| Crystal | System | Method | Remark | Activation barrier (from the adsorbed state) [eV] | Transition-state energy (relative to the separated reactants) [eV] | Overall barrier (largest rise from any state to a later one) [eV] |
|---|---|---|---|---|---|---|
| otherwise H-passivated Si(110) surface | reaction Ge2H6(g) → Ge2H5* + H* (dissociative adsorption) at two bonded surface atoms (bare Si and bare Si), 1.25 nm² cell | r2SCAN+rVV10 | this method missed its lab check on barriers | 0.36 | -0.19 | 0.36 |